Simulation summary

At the r2SCAN+rVV10 level, a surface Hf atom (bonded to 4 O, and to F of the adsorbate; 0.6 Å below the adsorbate-free surface's top heavy atom) beside reacted MoF6 (split into F4Mo (on Hf and O) and 2 × F (on Hf)) on pristine (001) facet of m-HfO2 (0.95 nm⁻² coverage) (remark: the surface is metastable, as it has a lower form; other products may be lower) shows a shortest bond length Hf-O of 1.87 Å, a longest bond length Hf-O of 2.29 Å and a bond length Hf-F (to the adsorbate) of 1.93 Å.